Calculated properties

According to HSE06 on r²SCAN geometries, an O atom (bonded to 4 Ga; to 3 Ga without the defect; 2.92 Å from the defect) at an O vacancy (charge 0; the missing O was bonded to 3 Ga; nearest metals Ga at 1.4 Å, Ga at 1.5 Å, Ga at 2.1 Å, Ga at 3.2 Å and Ga at 3.3 Å) in amorphous GaZnO_x (Ga/Zn = 5/1) (remark: such values missed their lab check; a learned potential made the glass) has a quadrupole coupling C_Q of ¹⁷O of 3.54 MHz.
At the r2SCAN level, an O atom (bonded to 2 In and 1 Zn; 2.61 Å from the defect) at an O vacancy holding one H (charge -1; as H on metal; the missing O was bonded to 1 In, 1 Ga and 2 Zn; nearest metals Ga at 2.0 Å, In at 2.1 Å, Zn at 2.3 Å, Zn at 2.4 Å and In at 3.6 Å) in a-InGaZnO4 (remark: such values missed their lab check; a learned potential made the glass; it may ionize in a larger cell; metals trap two of the electrons, and in HSE06 such forms are almost never as stable as charge +1) shows a quadrupole coupling C_Q of ¹⁷O of 4.73 MHz and a field-gradient asymmetry η of 0.12.
At the rev-vdW-DF2 on r²SCAN+rVV10 geometries level, the reaction Si-O + HBr → Si-Br + H-O of one molecule with one Si-O bond in low-k organosilicate glass (SiCOH) with a 1:1 CH3:Si ratio (Si22C22O33H66 supercell) (minimum over the sampled bonds of this type) (remark: the same calculation in r2SCAN+rVV10 missed its lab check on reaction energies; the glass is a bond-switching model) shows a reaction energy (from the free gas and the empty glass, negative if favourable) of -0.26 eV.
At the r²SCAN ΔSCF level, interstitial O in zinc-blende InP [F-43m] (charge 0, atom: In with 1 O at 2.09 Å and 3 P at 2.52 to 2.53 Å, 2.1 Å from the defect) (remark: such values missed their lab check, which had only other elements; one k-point can split like atoms by about 0.3 eV) shows a core-level In 3d binding-energy shift (relative to the perfect crystal) of -0.03 eV, an initial-state part of the In 3d shift (relative to the perfect crystal) of -0.17 eV and a final-state (screening) part of the In 3d shift (relative to the perfect crystal) of 0.14 eV.